{"compound": "KScTeSe", "space_group": "R3m", "method": "HSE", "computed smallest direct gap [eV]": 2.37, "computed Eg (with SOC) [eV]": 1.37}
{"compound": "Ni3Al2Si", "space_group": "P4/mmm", "method": "r²SCAN", "V/N [Å3/atom]": 11}
{"compound": "(0001) Nb2Mo7C6O2N2 surface", "space_group": "P63/mmc", "method": "r²SCAN", "surface energy σ [J m-2]": 2.3}
{"compound": "Sc3Hf2B4N3", "space_group": "P63mc", "method": "r²SCAN", "density ρ [g/cm^3]": 7.49, "energy relative to competing phases [meV/atom]": 49, "atomization energy per atom [eV per atom]": 6.90, "DOS at EF [per eV per atom]": 0.14}
{"compound": "MgZn7Ge4O16", "space_group": "P2", "method": "HSE", "computed smallest direct gap [eV]": 3.85}
{"compound": "Y6Hf5N9", "space_group": "R-3m", "method": "r²SCAN", "energy relative to competing phases [meV/atom]": 30, "atomization energy per atom [eV per atom]": 6.75, "DOS at EF [per eV per atom]": 0.27}
{"compound": "HfTiCN", "space_group": "P4/nmm", "method": "r²SCAN", "ΔHf [eV per atom]": -1.4}
{"compound": "SrHf2N3", "space_group": "P-3m1", "method": "r²SCAN", "bulk elastic modulus [GPa]": 196}
{"compound": "(0001) BaSrAs surface", "space_group": "R-3m", "method": "r2SCAN+rVV10", "E_vac − EF [eV]": 2.8}
{"compound": "Ac3O4", "space_group": "P-31m", "method": "r²SCAN", "magnetic moment per atom [μB per atom]": 0.0}
{"compound": "ScGe", "space_group": "Cmcm", "method": "r²SCAN", "⟨γ⟩_Wulff [J m-2]": 1.09, "surface area fraction of the dominant form on the equilibrium crystal shape [%]": 70, "Wulff shape flatness": 1.07, "elongation of the Wulff shape": 1.03, "sphericity of the equilibrium crystal shape": 0.87, "E_f of a 5 nm nanoparticle [eV per atom]": -0.717}
{"compound": "NaTi9Ta4NS25", "space_group": "P1", "system": "(001) surface", "method": "r²SCAN", "surface energy σ [J m-2]": 0.1}
{"compound": "Ge3AsTe6", "space_group": "P21/m", "method": "r2SCAN+D4", "V/N [Å3/atom]": 29}
{"compound": "(02-21) Ba9Pd6O2 surface", "space_group": "R3", "method": "r²SCAN", "surface energy σ [J m-2]": 0.5}
{"compound": "RbScTe2", "space_group": "R-3m", "method": "r2SCAN+rVV10", "V/N [Å3/atom]": 34}
{"compound": "(010) CoFeSi2O6 surface", "space_group": "P21/c", "system": "on: cation", "method": "r2SCAN+U", "E_ads(CO) on a metal or metalloid ion [eV]": -0.62, "E_ads(H2O) on a metal or metalloid ion [eV]": -1.05, "ΔΔE_ads(CO − H2O) at a metal/metalloid ion site [eV]": 0.43}